Simulation summary

Compound, Symmetry, Case, Method, Remark, Result
SnWS4, "Cmmm, orthorhombic", -, rSCAN, doubtful: it includes the strain energy of another functional's geometry, ΔHf -0.33 eV atom⁻¹
H2ZnSO5, "P-1, triclinic", "(100) biaxial strain, ε = -2.4%", mBJ, doubtful: the differences between the cells may be largely numerical noise or rounding, electron band mass 0.56 mₑ
BiAsSeTe2, "R3m, rhombohedral", -, PBE+D3(BJ), -, density 7.233 g/cm3; mean nearest-neighbour (NN) spacing 2.922 Å; a-axis length 4.125 Å; unit-cell edge length c 28.89 Å; As-site bond length averaged over the 6 nearest neighbours 2.854 Å
ordered In0.375Ga0.625Te0.375Se0.625, "P3m1, trigonal", "(0001) biaxial strain, ε = +3%", PBE+D3(BJ), -, out-of-plane strain normal to (0001) -2.222 %